Simulation summary

a learned potential (on structures that it relaxed and DFT didn't) gives CsIrGe (cesium iridium germanide) (space group #63) (ion: Cs, by: vacancy, directions: 1) a cesium vacancy migration energy E<sub>m</sub> (machine-learning interatomic potential) of 0.39 eV.